CsCl-type TmMg; DFT-r2SCAN (remark: 4f levels left out); calculated band gap 0.00 eV
tetragonal Cu$_2$HgS$_2$ (space group P-4m2); DFT-r2SCAN; calculated band gap 0.00 eV
trigonal ScBeAlC$_2$ (space group P3m1); DFT-HSE06; calculated band gap 1.02 eV
Rb2Sn2O3 (space group Cmcm); DFT-HSE06; calculated band gap 2.26 eV
monoclinic Cu$_2$ScAlO$_4$ (space group C2/m); DFT-r2SCAN; calculated band gap 2.30 eV
rhombohedral AcSBr (space group R-3m); DFT-HSE06; calculated band gap 4.24 eV
orthorhombic sodium tantalate (space group Pnma); DD-r2SCANH with spin-orbit coupling; calculated band gap 4.85 eV; vs experiment: band gap = 4.1 eV (orthorhombic, direct)
rhombohedral Pr$_4$Zn$_2$P$_2$O$_5$ (space group R-3m); DFT-r2SCAN (remark: 4f levels left out); calculated band gap 1.52 eV
tetragonal Ba$_2$CuO$_4$ (space group I4/mmm); DFT-r2SCAN; calculated band gap 0.00 eV
orthorhombic Ba$_2$LuIn$_3$O$_8$ (space group Pmc2$_1$); DD-r2SCANH with spin-orbit coupling; calculated band gap 4.62 eV
C15 CuBe$_2$; DFT-r2SCAN; calculated band gap 0.00 eV
cubic ZnSc$_2$O$_4$ (space group Fd-3m); DFT-HSE06; calculated band gap 4.88 eV
rhombohedral KSmSe$_2$ (space group R-3m); DFT-HSE06 (remark: 4f levels left out); calculated band gap 2.63 eV
Sr4PNI2 (space group P2/m); r2SCAN+rVV10; calculated band gap 1.65 eV
orthorhombic Hf$_2$Ni$_3$Ge$_4$ (space group Cmce); DFT-r2SCAN; calculated band gap 0.00 eV
trigonal Ac$_2$BiI$_2$ (space group P-3m1); vdW-DF-cx; calculated band gap 0.00 eV
monoclinic Cu$_3$Sb$_4$Se$_8$ (space group Pm); DFT-PBE; calculated band gap 0.00 eV
rhombohedral Na$_2$Cd(CO$_3$)$_2$ (space group R-3); DFT-HSE06; calculated band gap 5.03 eV
tetragonal BaLa$_2$Cu$_2$O$_6$ (space group I4/mmm); DFT-r2SCAN; calculated band gap 0.57 eV
hexagonal Y$_3$Mo$_2$Si$_3$ (space group P6$_3$/mcm); DFT-r2SCAN; calculated band gap 0.00 eV
Pt2Mo-type MoNi$_2$; DFT-r2SCAN; calculated band gap 0.00 eV
tetragonal NpNiBN (space group P4/nmm); DFT-r2SCAN; calculated band gap 0.00 eV
trigonal Bi$_2$Hg$_5$Si$_4$F$_{36}$ (space group P-3m1); HSE06+D3; calculated band gap 3.73 eV
Sc2Be2I (space group P-6m2); DFT-PBE; calculated band gap 0.00 eV